First-principles data

Formula & Space group & Method & Other spins edge below the valence band top [eV] & Other spins edge above the conduction band bottom [eV] \\
\hline
TlV5S8 & Cm & r2SCAN meta-GGA & 0.11 & 0.14 \\
CsVP2O7 & P21/c & r2SCAN+U & 1.66 & 1.28 \\
Na$_{4}$CoTeO$_{6}$ & P2/c, #13 & r2SCAN+U & 0.04 & 0.07 \\
C$_{11}$H$_{10}$ClCuN$_{3}$O$_{2}$ & P$\bar{1}$, #2 & r2SCAN+rVV10 & 0.17 & 1.55 \\